1. reaction Ru(cymene)(tmm)* + O* → Ru(cymene)* + CH2C(CH2)CH2O* on Ru(0001), cymene: p-cymene, tmm: trimethylenemethane: optB88-vdW//rev-vdW-DF2 (remark: this method puts whole depositions too far uphill) ΔE_r (each adsorbed species calculated separately) -1.77 eV
2. the reaction Al(CH3)2* + RuCl4* → Al(CH3)2Cl* + RuCl3* on Al-terminated RuAl(100): RPBE//rev-vdW-DF2 (remark: this method puts whole depositions too far uphill; a bond is so stretched that an adsorbate may be little more than its pieces) ΔE_r (each adsorbed species calculated separately) -0.85 eV
3. surface reaction SiF* + H* → HF* + Si* on the Mo(321) surface: r2SCAN+rVV10//rev-vdW-DF2 (remark: not checked against measurements) ΔE_r (each adsorbed species calculated separately) 1.52 eV
4. amorphous Al2O3 with 7.2 OH/nm², reaction MoCp2H2 → MoH(C5H5)2* + H* (MoCp2H2 = bis(cyclopentadienyl)dihydridomolybdenum), lateral cell area: 1.11 nm²: ωB97M-V//r2SCAN+rVV10 (remark: not checked against measurements; one patch of a glass that a learned potential made; the slab has a lower form) reaction energy to the adsorbed products, relative to the separated reactants 0.56 eV
5. bare tungsten(110), reaction AlMe3 → AlMe2* + Me* (AlMe3 = trimethylaluminium) at a full inhibitor layer of bis(dimethylamino)dimethylsilane (bound by SiMe2(NMe2)2 → SiC4H12N* + C2H6N*; 1.3 per nm²), lateral cell area: 1.48 nm²: r2SCAN+rVV10 (remark: not checked against measurements) reaction energy to the adsorbed products, relative to the separated reactants -0.76 eV
6. amorphous HfO2 with 6.7 OH per nm², reaction O-H* + Hf(OtBu)4 → O-Hf(OtBu)3* + tBuOH (Hf(OtBu)4 = tetrakis(tert-butoxo)hafnium), 2.39 nm² cell: ωB97M-V//r2SCAN+rVV10 (remark: not checked against measurements; includes a surface proton's move; one patch of a glass that a learned potential made) reaction energy to the adsorbed products, relative to the separated reactants -2.31 eV, reaction energy between isolated reactants and isolated products -1.38 eV, desorption energy E_des of the gas-phase product 0.93 eV
7. CH3C(C)NC(ads) → CH3CC(ads) + CN(ads) on Ni(111): RPBE//rev-vdW-DF2 (remark: not checked against measurements) ΔE_r (each adsorbed species calculated separately) 0.34 eV
8. Si28B6P4O75 glass (a borophosphosilicate with Si, B and P in the atomic proportions 14:3:2), reaction B-O + NH3 → B-NH2 + H-O of one molecule with one B-O bond, for cleavage of an individual 1.38 Å B–O bond chosen for a low-lying transition state, target B bearing 3 O, departing O shared by 1 B and 1 P, bridging angle 140°: r2SCAN on r2SCAN+rVV10 geometries (remark: the same calculation in r2SCAN+rVV10 missed its lab check on reaction energies; the glass is a bond-switching model; other bonds change too) reaction energy relative to the gas-phase molecule and the pristine glass (negative = exothermic) 0.13 eV
9. dissociation of adsorbed HF into adsorbed F and H on Si-terminated hexagonal MoSi2(10-11): r2SCAN+rVV10//rev-vdW-DF2 (remark: not checked against measurements) ΔE_r (each adsorbed species calculated separately) -1.65 eV
10. Cl–H bond scission in adsorbed HCl to give adatoms on nitrogen-precovered Rh(111) (6.0 N atoms/nm²), simulation cell of 1.01 nm² in the surface plane: RPBE//rev-vdW-DF2 (remark: not checked against measurements; the layer rearranges into a lower form than its reference; the layer has a lower arrangement that the search missed) ΔE_r (each adsorbed species calculated separately) -0.48 eV
11. cleavage of a bond to Cl in SiCl3N(C(CH3)(NCH3))(CH3)* forming SiCl2N(C(CH3)(NCH3))(CH3)* and Cl* on CoSi(100) terminated by a mixed Co/Si layer: r2SCAN+rVV10//rev-vdW-DF2 (remark: not checked against measurements; a lower, chelated state may have been missed; the slab's lower magnetic state isn't used) ΔE_r (each adsorbed species calculated separately) -1.80 eV
12. native oxide of molybdenum, modeled as amorphous MoO3 with 4.1 OH per nm², reaction [C6H6N]* + Hf(NMe2)4 → NMe2* + [C6H6N]Hf(NMe2)3 (Hf(NMe2)4 = tetrakis(dimethylamido)hafnium) at a full inhibitor layer of aniline (bound by aniline + OH* → C6H6N* + H2O; 2.7 per nm²), lateral cell area: 1.46 nm²: r2SCAN+rVV10 (remark: not checked against measurements; a structure isn't fully relaxed; one patch of a glass that a learned potential made) reaction energy to the adsorbed products, relative to the separated reactants -1.16 eV